compound, space group, system, functional, remark, result
boron nitride, "F-43m, no. 216", "Ni(B), total magnetic moment 3 μB for q = 0 and 2 μB for q = -1", DD-r²SCAN, such values missed their lab check, "lattice relaxation energy in charge state 0, starting from the relaxed structure of charge state -1 0.49 eV; S_HR in charge state 0, from the geometry of charge state -1 5.6; effective phonon energy at charge 0, 0/-1 configuration coordinate 71 meV; lattice relaxation energy in charge state -1, starting from the relaxed structure of charge state 0 0.51 eV; S_HR in charge state -1, from the geometry of charge state 0 5.7; effective phonon energy at charge -1, 0/-1 configuration coordinate 74 meV"
CaF2, Fm-3m, "vacancy of Ca, net spin 1 μB at charge +1 and 0 μB at charge 0", HISS, such values missed their lab check, "lattice relaxation energy in charge state 0, starting from the relaxed structure of charge state +1 3.95 eV"
ferroelectric orthorhombic hafnium oxide, -, "C(O), on O bonded to 4 Hf at 2.18 Å on average, magnetization 1 μB per cell at charge +3 and 0 μB per cell at charge +2", HISS, it has rearranged away from the named sites; such values missed their lab check, "lattice relaxation energy in charge state +3, starting from the relaxed structure of charge state +2 1.30 eV; S_HR in charge state +3, from the geometry of charge state +2 35; effective phonon energy at charge +3, +3/+2 configuration coordinate 32 meV; lattice relaxation energy in charge state +2, starting from the relaxed structure of charge state +3 1.25 eV; S_HR in charge state +2, from the geometry of charge state +3 35; effective phonon energy at charge +2, +3/+2 configuration coordinate 31 meV"
3C-SiC, F-43m, "F on C's site, net spin 1 μB at charge +2 and 0 μB at charge +1", DD-r²SCAN, such values missed their lab check, "lattice relaxation energy in charge state +2, starting from the relaxed structure of charge state +1 1.02 eV; lattice relaxation energy in charge state +1, starting from the relaxed structure of charge state +2 0.55 eV"
β-gallium oxide, -, "V(O)–N(O), at O sites with 4 Ga neighbors (average 2.01 Å) and 3 Ga neighbors (average 1.87 Å), spin moment 1 μB in the 0 charge state and 0 μB in the -1 charge state, with the 0 charge state in a metastable structure", DD-r²SCAN, one charge is never the lowest (negative U); such values missed their lab check, "lattice relaxation energy in charge state 0, starting from the relaxed structure of charge state -1 1.33 eV; S_HR in charge state 0, from the geometry of charge state -1 44; effective phonon energy at charge 0, 0/-1 configuration coordinate 26 meV; lattice relaxation energy in charge state -1, starting from the relaxed structure of charge state 0 1.49 eV; S_HR in charge state -1, from the geometry of charge state 0 41; effective phonon energy at charge -1, 0/-1 configuration coordinate 32 meV"
wurtzite gallium nitride, "P63mc, no. 186", "N(i)–H(i), total magnetic moment 1 μB for q = +1 and 0 μB for q = 0", r²SCAN, such values missed their lab check, "lattice relaxation energy in charge state +1, starting from the relaxed structure of charge state 0 0.90 eV; S_HR in charge state +1, from the geometry of charge state 0 24; effective phonon energy at charge +1, +1/0 configuration coordinate 34 meV; lattice relaxation energy in charge state 0, starting from the relaxed structure of charge state +1 0.76 eV; S_HR in charge state 0, from the geometry of charge state +1 20; effective phonon energy at charge 0, +1/0 configuration coordinate 35 meV"
anatase (titanium dioxide), -, "V(Ti), total spin moment of 1 μB in the -1 charge state and 0 μB in the -2 charge state, with a metastable structure in the -1 charge state", HISS, one charge is never the lowest (negative U); such values missed their lab check, "lattice relaxation energy in charge state -1, starting from the relaxed structure of charge state -2 1.94 eV; S_HR in charge state -1, from the geometry of charge state -2 59; effective phonon energy at charge -1, -1/-2 configuration coordinate 30 meV; lattice relaxation energy in charge state -2, starting from the relaxed structure of charge state -1 2.05 eV; S_HR in charge state -2, from the geometry of charge state -1 37; effective phonon energy at charge -2, -1/-2 configuration coordinate 53 meV"
wurtzite zinc oxide, -, "H(i)–Cu(Zn), total magnetic moment 1 μB for q = +1 and 0 μB for q = 0", HISS, such values missed their lab check, "lattice relaxation energy in charge state +1, starting from the relaxed structure of charge state 0 1.00 eV; S_HR in charge state +1, from the geometry of charge state 0 28; effective phonon energy at charge +1, +1/0 configuration coordinate 32 meV; lattice relaxation energy in charge state 0, starting from the relaxed structure of charge state +1 0.97 eV; S_HR in charge state 0, from the geometry of charge state +1 28; effective phonon energy at charge 0, +1/0 configuration coordinate 30 meV"
cubic zinc telluride, -, "Sn(Zn), total magnetic moment 1 μB for q = +1 and 0 μB for q = 0", HISS, such values missed their lab check, "lattice relaxation energy in charge state +1, starting from the relaxed structure of charge state 0 0.29 eV; S_HR in charge state +1, from the geometry of charge state 0 20; effective phonon energy at charge +1, +1/0 configuration coordinate 14 meV; lattice relaxation energy in charge state 0, starting from the relaxed structure of charge state +1 0.31 eV; S_HR in charge state 0, from the geometry of charge state +1 21; effective phonon energy at charge 0, +1/0 configuration coordinate 14 meV"
α-Al2O3, R-3c, "Ga on Al's site next to a vacancy of O, net spin 0 μB at charge +2 and 1 μB at charge +1, in a metastable form at charge +1", r²SCAN, one charge is never the lowest (negative U); such values missed their lab check, "lattice relaxation energy in charge state +2, starting from the relaxed structure of charge state +1 1.47 eV; S_HR in charge state +2, from the geometry of charge state +1 25; effective phonon energy at charge +2, +2/+1 configuration coordinate 49 meV; lattice relaxation energy in charge state +1, starting from the relaxed structure of charge state +2 1.50 eV; S_HR in charge state +1, from the geometry of charge state +2 26; effective phonon energy at charge +1, +2/+1 configuration coordinate 50 meV"
zincblende cadmium telluride, -, "Te(i), total magnetic moment 1 μB for q = +1 and 0 μB for q = 0", DD-r²SCAN, such values missed their lab check, "lattice relaxation energy in charge state +1, starting from the relaxed structure of charge state 0 0.24 eV; S_HR in charge state +1, from the geometry of charge state 0 46; effective phonon energy at charge +1, +1/0 configuration coordinate 5 meV; lattice relaxation energy in charge state 0, starting from the relaxed structure of charge state +1 0.29 eV; S_HR in charge state 0, from the geometry of charge state +1 38; effective phonon energy at charge 0, +1/0 configuration coordinate 7 meV"
zinc-blende SiGe, F-43m, "Ga on Si's site next to interstitial H, an ordered alloy, net spin 1 μB at charge -1 and 0 μB at charge -2, in a metastable form at charge -1", HISS, one charge is never the lowest (negative U); the pair isn't bound at some charges; such values missed their lab check, "lattice relaxation energy in charge state -1, starting from the relaxed structure of charge state -2 0.14 eV; S_HR in charge state -1, from the geometry of charge state -2 9.2; effective phonon energy at charge -1, -1/-2 configuration coordinate 15 meV; lattice relaxation energy in charge state -2, starting from the relaxed structure of charge state -1 0.26 eV; S_HR in charge state -2, from the geometry of charge state -1 12; effective phonon energy at charge -2, -1/-2 configuration coordinate 23 meV"